DFT results

Al(CH3)2Cl + SiH4 → Al(SiH3)(CH3)2 + HCl (silylation, gas phase) was studied in ωB97X-D3(BJ), where its Al-Si distance (new bond in the first product) equals 2.45 Å, its Al-Si Mayer bond order (new bond in the first product) equals 0.90, its Hirshfeld charge on the Al in the first product equals 0.51 e, its H-Cl distance (new bond in the second product) equals 1.28 Å and its H-Cl Mayer bond order (new bond in the second product) equals 0.99.

AlCl3 + SiHCl3 → Al(SiCl3)Cl2 + HCl (silylation, gas phase) was studied in ωB97X-D3(BJ), where its Al-Si distance (new bond in the first product) equals 2.41 Å, its Al-Si Mayer bond order (new bond in the first product) equals 0.87, its Hirshfeld charge on the Al in the first product equals 0.46 e, its H-Cl distance (new bond in the second product) equals 1.28 Å and its H-Cl Mayer bond order (new bond in the second product) equals 0.99.